Task: estimate the rev-vdW-DF2 result for the band of the O-H stretch of hydrogen-bonded OH bonded to Hf and Si (one mode per cell) at the reacting site after the step Ge-O-H* + HfCl4 → Ge-O-HfCl3* + HCl (earlier: GeCl4 binds at O-H and loses Cl as HCl, then H2O replaces the grafted group's Cl with OH, releasing HCl (three times)) on α-cristobalite SiO2(101) with 4.9 single silanols per nm² (1.6 nm² cell) (remark: such values missed their lab check in r2SCAN+rVV10; the product may have lower forms).
Answer: harmonic frequency 3163 cm^-1

Q: What does HISS give for F on O's site next to In on Hf's site in monoclinic HfO2 in P21/c (on the O site with 3 Hf neighbours at a mean 2.08 Å, net spin 1 μB at charge -1 and 0 μB at charge -2) (remark: one charge is never the lowest (negative U); it has rearranged away from the named sites; one vibration describes it poorly; such values missed their lab check)?
A: The Huang–Rhys factor for lattice relaxation after the charge-state change -2 → -1, evaluated in charge state -1 is 97, the effective phonon energy ħΩ in charge state -1, along the -1/-2 configuration coordinate is 22 meV and the effective phonon energy ħΩ in charge state -2, along the -1/-2 configuration coordinate is 25 meV.